Fe3S in I-4, tetragonal by PBEsol -> near-Fermi-level density of states (DOS, window half-width ≈ 0.4 eV) 0.961 states/eV per atom, DOS spin polarization near EF -27.18 %, max. atomic spin moment ms 2.228 μ_B
Sc2S in P63mc, hexagonal, Cl replacing S, sublattice concentration 1/8 by r2SCAN (remark: doubtful: the average over energy may be far from the value at the Fermi level itself, and can even change the other way) -> near-Fermi-level density of states (DOS, window half-width ≈ 0.4 eV) 0.921 states/eV per atom
ordered In1.5Ga1.5Se4 in R-3m, rhombohedral, neutral Ga vacancy (6-fold site), 28-atom supercell by r2SCAN -> near-Fermi-level density of states (DOS, window half-width ≈ 0.4 eV) 0.107 states/eV per atom
PtNi5Al6 in Cmmm, orthorhombic, neutral Ni vacancy (site 3 of 3), 36-atom supercell by r²SCAN+rVV10 -> near-Fermi-level density of states (DOS, window half-width ≈ 0.4 eV) 0.399 states/eV per atom
MnFeCo2Ni4 in P4mm, tetragonal by PBEsol -> near-Fermi-level density of states (DOS, window half-width ≈ 0.4 eV) 1.134 states/eV per atom, DOS spin polarization near EF -1.02 %, max. atomic spin moment ms 2.810 μ_B
Pt5SSe5Te4 in P3m1, Bi substituting for Se (site 2 of 5), 1 in 15 by HSE06+D3(BJ) -> near-Fermi-level density of states (DOS, window half-width ≈ 0.4 eV) 0.235 states/eV per atom
ScTe in P63/mmc, hexagonal, Se replacing Te (site 2 of 2), sublattice concentration 1/16 by r2SCAN -> near-Fermi-level density of states (DOS, window half-width ≈ 0.4 eV) 0.670 states/eV per atom
Pd2Te3 in R-3, rhombohedral by PBEsol -> near-Fermi-level density of states (DOS, window half-width ≈ 0.4 eV) 0.493 states/eV per atom
ScZrSi in P4/nmm, neutral Zr-on-Sc antisite, 24-atom cell by vdW-DF-C09 -> near-Fermi-level density of states (DOS, window half-width ≈ 0.4 eV) 0.820 states/eV per atom
TiV2N in P4/nmm by r2SCAN -> near-Fermi-level density of states (DOS, window half-width ≈ 0.4 eV) 0.766 states/eV per atom
TaRhZn2 in P4mm, tetragonal, neutral Zn-on-Rh antisite defect, 32-atom supercell by PBEsol -> near-Fermi-level density of states (DOS, window half-width ≈ 0.4 eV) 0.491 states/eV per atom
UFeSi in Pnma, orthorhombic by rVV10 -> near-Fermi-level density of states (DOS, window half-width ≈ 0.4 eV) 1.536 states/eV per atom